First-principles data

* Na2CuP (Cmcm), -1.2% uniaxial deformation along [100]: DFT-PBEsol computed E_gap 0.56 eV
* FeNiSbCl (P3m1): DFT-PBEsol computed E_gap 0.00 eV
* GeSi5C6 (P3m1), (0001) biaxial strain, ε = -3%: LAK computed E_gap 2.25 eV
* Ga2AlP3 (Imm2), under +2.25% shear between [001] and [100]: HSE06@PBE computed E_gap 2.22 eV